Simulation summary

HSE run on cubic calcium difluoride, pair made of a substitutional Na impurity at the Ca site and a substitutional Na impurity at the Ca site (Na_Ca–Na_Ca), most stable configuration of each charge state (remark: not checked against measurements) finished: V_rel (q = -1, EF = VBM) = 5.6 Å3, V_rel (q = -1, EF = CBM) = -6.6 Å3
r²SCAN run on amorphous In-Ga-Zn-O (In:Ga:Zn = 3:2:1), In atom (bonded to 6 O; 3.70 Å from the defect) at an O vacancy (charge +2; the missing O was bonded to 2 In, 1 Ga and 1 Zn; nearest metals Ga at 2.0 Å, In at 2.1 Å, Zn at 2.2 Å, In at 2.2 Å and In at 3.4 Å) (remark: such values missed their lab check, which had only other elements; a learned potential made the glass) finished: ¹¹⁵In quadrupolar coupling constant C_Q = 245 MHz, quadrupolar asymmetry = 0.75
r²SCAN run on amorphous In-Ga-Zn-O (In:Ga:Zn = 3:1:2), O atom (bonded to 2 In and 1 Ga; 3.33 Å from the defect) at an O vacancy with one H 2.8 Å away (charge -1; as H on metal; the missing O was bonded to 1 In, 1 Ga and 2 Zn; the metals nearest to the vacant site are Ga at 1.5 Å, In at 1.8 Å, Zn at 2.7 Å, Zn at 2.9 Å and Zn at 3.0 Å) (remark: such values missed their lab check; a learned potential made the glass; it may ionize in a larger cell; metals trap two of the electrons, and in HSE06 such forms are almost never as stable as charge +1) finished: nuclear quadrupole coupling constant C_Q of ¹⁷O = 4.89 MHz, quadrupolar asymmetry = 0.25
r2SCAN+rVV10 run on initially bare GaN(10-10), after replacing 2 N by 3 O at 3.0 places per nm², 0.99 nm² slab cell finished: mean net atomic charge (Bader) before modification, surface Ga that gains 2 added O neighbours = 1.62 e, post-modification mean Bader charge of surface Ga bound to 2 added O = 1.77 e, ⟨d(Ga–N)⟩ of the intact back bonds before modification for surface Ga bonded to 2 of the added O atoms = 1.941 Å, mean Ga–N back-bond length after modification, intact back bonds of surface Ga bonded to 2 added O = 1.970 Å
ωB97M-V//ωB97X-D3(BJ) run on gas-phase protolysis Sc(Me-amd)3 + CH3OH → Sc(Me-amd)2(CH3O) + HMe-amd, HMe-amd: N,N'-dimethylacetamidine, Me-amd: N,N'-dimethylacetamidinate (remark: this method missed its lab check on transition metals' reaction enthalpies) finished: enthalpy change from reactants to products at 298 K = 6.2 kJ/mol, Gibbs free energy change for the reaction at 100 °C and 1 bar = -14.6 kJ/mol, Gibbs free energy change for the reaction at 200 °C and 1 bar = -20.3 kJ/mol, Gibbs free energy change for the reaction at 300 °C and 1 bar = -25.9 kJ/mol, Gibbs free energy change for the reaction at 400 °C and 1 bar = -31.6 kJ/mol
r2SCAN+rVV10//rev-vdW-DF2 run on the reaction SiHCl3* → SiCl3* + H* on Si-terminated MnP-type RhSi(011) (axes b < a < c) precovered with 7.6 Cl per nm², 1.58 nm² cell (remark: the same calculation in rev-vdW-DF2 missed its lab check on clean surfaces' barriers; the layer rearranges into a higher form than its reference, and a lower one may exist) finished: activation energy from the adsorbed reactant = 0.96 eV, TS energy vs. gas-phase reactant = 0.62 eV
RPBE run on isolated Pt_ad on W(110) (biaxial tension, ε = 1.5%) (remark: not checked against measurements) finished: activation energy for adatom hopping along the easiest direction = 0.525 eV
optB88-vdW//rev-vdW-DF2 run on adsorbed SiH₃SiH₂ on Si-terminated Mo₃Si(110) carrying 7.4 pre-adsorbed Br per nm², slab cell with a surface area of 1.35 nm² (remark: the same calculation in rev-vdW-DF2 missed its lab check on clean surfaces; the layer rearranges into a higher form than its reference, and a lower one may exist; an adsorbed state may be short-lived) finished: formation energy with SiH₄(g) and H₂(g) as reference states = 0.20 eV
r²SCAN run on amorphous In-Ga-Zn-O (In:Ga:Zn = 2:1:3), Zn atom (bonded to 4 O and 1 H; to 4 O without the defect; 2.08 Å from the defect) at interstitial H (charge -1; as H on metal; nearest metals Zn at 1.9 Å, In at 1.9 Å, Zn at 2.1 Å, Zn at 2.2 Å and In at 3.4 Å) (remark: such values missed their lab check; a learned potential made the glass; usually not the lowest form at this charge; includes a lasting rearrangement of the glass) finished: QCC C_Q for Zn-67 = -26.2 MHz, quadrupolar asymmetry = 0.38
r²SCAN run on diffusion of Sc along the (112̄1)[11̄00] symmetric tilt GB in hcp Ru (remark: this method missed its lab check) finished: migration energy of the substitutional scandium–ruthenium vacancy complex along [11̄00] = 1.89 eV, migration energy of the substitutional scandium–ruthenium vacancy complex along [112̄6̄] = 1.89 eV
harmonic transition-state theory on optB88-vdW//rev-vdW-DF2 run on reaction MoCp(CO)2(NO)* → MoCp(CO)2* + NO* on Mo(110) precovered with 4.6 NH per nm², slab cell with a surface area of 1.75 nm² (remark: the same calculation in rev-vdW-DF2 missed its lab check on clean surfaces' barriers; the saddle has no imaginary mode on a rigid slab; a lower path, on which other bonds change too, may exist; may be too fast, as any rise to the separated fragments isn't counted) finished: common logarithm of the reaction probability per surface collision from the gas phase at 300 °C, layer blocking not included = 0.0
G₀W₀@r2SCAN + r2SCAN relaxation energies run on ZrSiO4 (space group I41/amd), interstitial N (remark: a lower state may be missing; the host's gap may be too narrow; not converged with the cell's size; not checked against measurements) finished: acceptor level (0/-) above Ev = 3.21 eV